compound & space group & case & theory & remark & result \\
\hline
SnWV$_{6}$ & Pm-3 & - & hybrid DFT (HSE06) & - & density of states N(E) averaged over approximately E$_{F}$ ± 0.2 eV 0.580 states/eV per atom; polycrystalline shear modulus in the Voigt-Reuss-Hill approximation 84.87 GPa; Young's modulus (Voigt–Reuss–Hill average) 223.8 GPa; C$_{11}$ 334.3 GPa; C$_{12}$ 140.7 GPa; C$_{44}$ 77.72 GPa \\
PbSi$_{3}$C$_{3}$Sn & Pm & under biaxial strain of +1% in the (001) plane & DFT (r2SCAN) & - & density of states N(E) averaged over approximately E$_{F}$ ± 0.2 eV 0.287 states/eV per atom; E$_{strained}$ − E$_{unstrained}$ 2.161 meV per atom; direction-averaged in-plane stress σ$_{ip}$ (positive for tension) 2.217 GPa \\
Ti2RhCuAl2 & P-6m2 & - & DFT-PBEsol & - & density of states N(E) averaged over approximately E$_{F}$ ± 0.2 eV 0.775 states/eV per atom; polycrystalline shear modulus in the Voigt-Reuss-Hill approximation 47.18 GPa; Young's modulus (Voigt–Reuss–Hill average) 127.9 GPa; C$_{11}$ 263.1 GPa; C$_{12}$ 124.0 GPa; C$_{13}$ 95.34 GPa \\
Mo$_{2}$N & P6$_{3}$/mmc & - & DFT-PBEsol & - & density of states N(E) averaged over approximately E$_{F}$ ± 0.2 eV 0.814 states/eV per atom \\
CoSrF$_{6}$ & R-3m & - & WC & - & density of states N(E) averaged over approximately E$_{F}$ ± 0.2 eV 0.727 states/eV per atom; DOS spin polarization near E$_{F}$ -99.94 %; maximum local spin moment 0.745 μ_B \\
CrSe$_{2}$ & P-3m1 & - & HLE17 & - & density of states N(E) averaged over approximately E$_{F}$ ± 0.2 eV 0.497 states/eV per atom; Fermi-surface average of v$_{F}$ 4.730 10⁵ m/s; DOS spin polarization near E$_{F}$ 41.22 %; maximum local spin moment 3.319 μ_B \\
SnSi$_{3}$ & P-6m2 & uniaxial strain ∥ [0001]: +0.5% & DFT (LDA) & - & density of states N(E) averaged over approximately E$_{F}$ ± 0.2 eV 0.113 states/eV per atom \\
Fe3Al2Si & P4/mmm & - & BEEF-vdW & doubtful: it relaxed to a cell whose proportions differ from the given one's by over 8% & density of states N(E) averaged over approximately E$_{F}$ ± 0.2 eV 0.955 states/eV per atom; DOS spin polarization near E$_{F}$ -46.08 %; maximum local spin moment 0.719 μ_B \\